First-principles data

Task: estimate the DFT-r2SCAN result for Hg2SSe [P3m1].
Answer: lowest zone-center optical phonon frequency (negative if imaginary) 17.61 cm-1

Q: What does GW (G₀W₀@PBE) give for Ga2AlAs3 [P3m1]?
A: The calculated energy band gap is 1.25 eV.

Q: What does DFT-PBE give for Ba2BiNbO6 [P4/mmm] (at 12 GPa) (remark: doubtful)?
A: The electronic density of states near the Fermi level (within about 0.2 eV) is 0.140 states/eV per atom.

Q: What does DFT (LDA) give for YScAl2N4 [Pmm2]?
A: The ΔE_f is -1.71 eV atom⁻¹.